First-principles data

r2SCAN+rVV10 gives the etch step (*Si)3SiI + HI(g) → (*Si)2SiI2 + *SiH (HI breaking the Si-Si back bond) on Si(111), with one H on each top Si atom (1.15 nm² cell) an outward dipole moment of the cell with the products adsorbed, relative to the unreacted surface of -0.07 e Å.